Simulation summary

bare Mo(110), surface Mo atom (bonded to 2 H and 10 Mo, and to Si of the adsorbate; 0.1 Å above the adsorbate-free surface's top heavy atom; one of 2 alike) beside reacted SiH4 (split into SiH (on Mo) and 3 × H (on Mo)), coverage 0.89 per nm² | r2SCAN on r2SCAN+rVV10 geometries (remark: other products may be lower) | net Bader charge of the molybdenum atom in the ground state 0.24 e | final-state Bader charge of Mo, including the core-hole charge -0.24 e | range of initial-state Mo 3d5/2 core-level shifts among like atoms (max − min) 0.18 eV